Simulation summary

GeHfO4 [I4_1/a, tetragonal], (001)-oriented surface, thickness t = 10.5 Å by PBEsol -> calculated minimum direct band gap 3.785 eV
PtS4Sn [P2/m, monoclinic] by PBE+D3(BJ) (remark: doubtful) -> ε(0) 17.1
Ti3AlN4 [P3m1], neutral Al vacancy, 32-atom cell, from the pure elements by r²SCAN -> E_form 2.42 eV
3R-S2W, nanosheet, 1-layer by rev-vdW-DF2 -> cleavage energy E_cl 0.37 J/m2
HfPtSSe3 [Cm], sheet, 4 layers by PBEsol (remark: doubtful) -> ionization potential (IP) 5.12 eV
Al5GaN6 [P31m, trigonal] by PBEsol (remark: without LO-TO splitting) -> highest Γ-point phonon frequency 723 cm-1
As3InK6 [P2_1/m, monoclinic] by PET-OMat-S (machine-learned potential) -> Hill shear modulus 4.39 GPa, Young's modulus (Voigt–Reuss–Hill average) 11.71 GPa, highest phonon frequency at q = 0 for the cell used in the calculation 211.0 cm-1, Poisson's ratio (Voigt–Reuss–Hill average) 0.335, polycrystalline longitudinal sound velocity 2.539 km s⁻¹, transverse elastic wave velocity in the polycrystal 1.264 km s⁻¹
IrSb3 [Im-3, cubic], Si atom occupying a Sb lattice site, sublattice concentration 1/24 by r²SCAN -> unit cell dimension a 9.290 Å, avg. dopant–NN distance (4 neighbors) 2.638 Å, relative change in mean atomic volume -1.189 %
In2GaAlO6 [R3], neutral Al vacancy, 40-atom cell by PBE -> average nearest-neighbor outward relaxation at the defect site 0.240 Å, largest displacement of a host atom 0.292 Å
Rh2O3(II)-type In2O3, (100)-oriented surface, thickness t = 15.9 Å by PBEsol -> ⟨d_NN⟩ 2.113 Å, extent of the slab's atomic coordinates along the surface normal 14.26 Å, shortest interatomic contact 2.058 Å
Al3As4Ga2InP2 [P1, triclinic] by PBEsol -> E_form -0.38 eV/atom
ordered ZnSe0.8Te0.2 [I-4m2, tetragonal], (100)-oriented surface, thickness t = 4.1 Å by BLYP+D3(BJ) -> ionization potential (IP) 4.99 eV
GeSe6Sn2 [C2/m, monoclinic], nanosheet, number of layers: 2 by HSE06@PBE -> conduction band minimum below the vacuum level 5.35 eV
CHfN3Zr3 [Amm2, orthorhombic] by PBE -> density 8.572 g/cm^3, ⟨d_NN⟩ 2.286 Å, unit cell dimension a 3.259 Å, unit-cell parameter b 9.222 Å, lattice constant c 6.525 Å, average distance from Hf to its 6 nearest neighbors 2.284 Å
rhombohedral Sb2Se3 [R-3m], sheet, 2 layers by HSE06+D3(BJ) (remark: doubtful: the step to a band edge, which was taken from another method's bands, may not hold here) -> conduction band minimum below the vacuum level 4.83 eV [experiment: Sb2Se3 (Pnma): electron affinity = 4.15 eV]
CaF4Hf2O4Zn [Cm, monoclinic] by PBEsol (remark: doubtful) -> hole eff. mass (directional harmonic avg.) 3.663 mₑ
Cu4RbS3 [P4/mmm, tetragonal], neutral native S interstitial, periodic cell with 32 atoms by PBEsol (remark: doubtful) -> N(E) within ~0.4 eV of E_F 0.395 states/eV per atom
MoN2Nb [Pmm2, orthorhombic], C atom occupying a N lattice site (next to 2 Mo and 4 Nb), 12.5% C substitution by r²SCAN -> unit cell dimension a 2.845 Å, unit-cell parameter b 2.920 Å, lattice constant c 5.054 Å, avg. dopant–NN distance (6 neighbors) 2.204 Å, relative change in mean atomic volume 0.435 %
Ag2Cd [Immm, orthorhombic] by optB88-vdW -> E_form -0.06 eV/atom
cubic GaS8V4, (001)-oriented surface, thickness t = 14.4 Å by r²SCAN -> N(E) within ~0.2 eV of E_F 0.133 states/eV per atom, spin polarisation in the vicinity of the Fermi level -92.48 %, max. atomic spin moment m_s 1.448 μB
rutile SnO2 [P42/mnm], (100) surface, 9.5 Å film by HSEsol -> calculated band gap 3.02 eV [experiment: SnO2 (P42/mnm): band gap = 3.7 eV (n-type)]
Cs3O8ScV2 [P-3m1, trigonal], neutral Cs vacancy (12-fold site), periodic cell with 28 atoms by r2SCAN0 (remark: doubtful: the k-mesh, or the interpolation on it, may be too coarse) -> calculated largest energy gap near the Fermi level 4.680 eV, calculated energy separation between the highest filled and lowest empty states 0.502 eV
BGaNP [P-6m2, hexagonal], S atom occupying a N lattice site, sublattice concentration 1/9 by PBE+D3(BJ) -> calculated energy separation between the highest filled and lowest empty states 0.000 eV
ordered In0.5Ga0.25Al0.25N [Cm, monoclinic], (010)-oriented surface, thickness t = 6.7 Å by PBE -> conduction band minimum below the vacuum level 4.45 eV
GeC3Si6 [Cm] by SevenNet-0 (machine-learned potential) -> Hill shear modulus 44.84 GPa, Young's modulus (Voigt–Reuss–Hill average) 118.2 GPa, highest phonon frequency at q = 0 for the cell used in the calculation 858.2 cm-1
ordered Cd0.5Hg0.5S [R3m, rhombohedral], neutral Cd vacancy, 28 atoms per supercell, pure elements as reference by LDA (remark: doubtful: it includes the strain energy of another functional's geometry) -> E_form 3.84 eV
2H-SSeW [P6_3mc, hexagonal], nanosheet, 1-layer by r2SCAN+D3(BJ) (remark: doubtful) -> ionization potential (IP) 5.27 eV
CaF2 [I4/mmm], Sc substituting for Ca, under +1% of biaxial strain in the (001) plane, 1 in 8 by PBE -> unit cell dimension a 3.939 Å, lattice constant c 5.427 Å, avg. dopant–NN distance (8 neighbors) 2.346 Å, relative change in mean atomic volume -1.082 %
AsClTa [R3m, rhombohedral], nanosheet, number of layers: 2 by r²SCAN (remark: doubtful) -> work function 5.12 eV
HfPdSi [Pnma, orthorhombic], (001)-oriented surface, thickness t = 11.3 Å by LDA -> work function 4.12 eV
O2Ti(B), (100)-oriented surface, thickness t = 5.9 Å by PET-OMat-S (machine-learned potential) -> E_surf 0.38 J/m2 [experiment: TiO2 (rutile, P42/mnm): mean surface energy = 2.2 J/m² (surface enthalpy)]
ordered Hf0.5Zr0.5GeO4 [I-4m2, tetragonal] by SevenNet-l3i5 (machine-learned potential) -> Hill shear modulus 83.45 GPa, Young's modulus (Voigt–Reuss–Hill average) 219.3 GPa, single-crystal elastic constant C11 344.6 GPa, single-crystal elastic constant C12 74.64 GPa, single-crystal elastic constant C13 134.5 GPa, single-crystal elastic constant C33 421.2 GPa